First-principles data

Q: What does r²SCAN+rVV10 give for CsCdPdBr6 (space group C2)?
A: The electron effective mass for density of states calculations is 4.4 m₀, the effective density of states in the conduction band at 300 K is 2.3e+20 cm⁻³, the energy distance to the next-lowest conduction band with the same spin orientation is 0.26 eV, the energy of the opposite-spin conduction band minimum above the CBM is 0.08 eV, the valence-band hole effective mass is 8.1 m₀ and the hole density-of-states effective mass is 5.4 m₀.

Q: What does r2SCAN give for CuInF6 (space group R-3)?
A: The incompressibility is 38 GPa.

Task: estimate the r²SCAN+rVV10 result for C12H11ClN4O2 (space group P-1).
Answer: energy above hull (E_hull) 301 meV per atom, cohesive energy (E_coh) 4.94 eV per atom and mass per unit volume 1.55 g cm⁻³

Q: What does r2SCAN give for BaNiPtIn2 (space group P4/nmm)?
A: The ε1 at 633 nm is -9.5 and the Im(ε) at 633 nm is 15.